| Compound | System | Method | Remark | Shortest bond length O-Al [Å] | Longest bond length O-Al [Å] | Bond length O-C (to the adsorbate) [Å] |
|---|---|---|---|---|---|---|
| a-Al2O3 (7.2 OH/nm²) | surface O atom (bonded to 2 Al, and to C of the adsorbate; 0.9 Å below the adsorbate-free surface's top heavy atom) beside reacted CH2 (turned into CH3 (with H from the slab, on O)), at a coverage of 0.90/nm² | r²SCAN+rVV10 | one small patch, and a learned potential made the glass; the surface is metastable, as it has a lower form; other products may be lower | 1.82 | 1.89 | 1.43 |